Computed values

Within r2SCAN+rVV10 with HSE06 band edges, copper(I) chloride (110) on a tin dioxide (100) substrate is found to have a valence offset (film less substrate) of 2.38 eV and a conduction offset (film less substrate) of 1.89 eV. Within r2SCAN+rVV10 with HSE06 band edges, Sr3Ti2O7(001) on a magnesium oxide (100) substrate is found to have a valence offset (film less substrate) of 0.856 eV and a conduction offset (film less substrate) of -2.38 eV. Within r2SCAN+rVV10 with HSE06 band edges, ruthenium disulfide (100) on a germanium(100) substrate is found to have a valence offset (film less substrate) of -1.21 eV and a conduction offset (film less substrate) of -0.136 eV. Within r2SCAN+rVV10 with HSE06 band edges, AgLaOS(001) on a BST50(110) [perovskite (100)] substrate is found to have a valence offset (film less substrate) of 1.63 eV and a conduction offset (film less substrate) of 0.719 eV.